When orthorhombic Ba₂ZrTiO₆ [Amm2] is calculated with LDA (remark: doubtful: it includes the strain energy of another functional's geometry), the E_f is -3.55 eV per atom.

We ran PBE on monoclinic KNaH₂Te₂ [Pm] and found that its E_f is -0.42 eV per atom.

When monoclinic CoPd₂Fe [P2/m] is calculated with PET-OMat-S (machine-learned potential), the E_f is 0.03 eV per atom.

When rhombohedral ScGa₂AlS₆ [R3] is calculated with PET-MAD-S 1.6 (machine-learned potential), the E_f is -1.15 eV per atom.

We ran revPBE on Sr2HfSnO6 [Fm-3m] and found that its E_f is -2.69 eV per atom.

We ran r²SCAN on tetragonal La₂TiAlSe₆ [P4/mmm] (remark: doubtful: it includes the strain energy of another functional's geometry) and found that its E_f is -1.43 eV per atom.

We ran LDA on trigonal PbZnSSe [P3m1] and found that its E_f is -0.44 eV per atom.

When Ga5YN6 [P3m1] is calculated with LDA (remark: doubtful: it includes the strain energy of another functional's geometry), the E_f is -0.79 eV per atom.